Calculated properties

compound  case  method  remark  adsorption energy E$_{ads}$ before reaction (negative = exothermic) [eV]  product energy relative to the separated reactants [eV]  energy of reaction from isolated reactants to product at the most favorable site sampled [eV]
α-cristobalite SiO$_{2}$(101) with 4.9 Si-H per nm²  etch step (*O)3SiH + H2O(g) → (*O)2SiH(OH) + *OH (H2O breaking the Si-O back bond), cell area 1.63 nm²  rev-vdW-DF2//r2SCAN+rVV10  not checked against measurements  -0.22  0.55  -0.02